First-principles data

| Compound | Space group | Case | Functional | Remark | Result |
|---|---|---|---|---|---|
| beta-silicon carbide | - | Pt substitutional on Si (Pt<sub>Si</sub>), 3C polytype, charge 0, spin 1, about Cs symmetry, nucleus: C with 4 Si at 1.88 to 1.89 Å, 4.78 Å from the atom with the most spin, mean of 4 alike | DD-PBE0 on HSE06 geometries | the ground state is unsure | carbon-13 contact hyperfine coupling 10.2 MHz; axial component b of the carbon-13 hyperfine tensor (A∥ = a + 2b) 1.48 MHz; atomic spin population (Voronoi partitioning) 0.028 electrons |
| C | Fd-3m | Hg on C's site, charge +1, spin 3/2, about Td symmetry, nucleus: C with 3 C at 1.49 Å and 1 Hg at 1.94 Å, with the most spin, mean of 4 alike | r2SCAN on HSE06 geometries | in a test radical the isotropic part was over 25% off the all-electron value | carbon-13 contact hyperfine coupling 27.9 MHz; axial component b of the carbon-13 hyperfine tensor (A∥ = a + 2b) 17.2 MHz |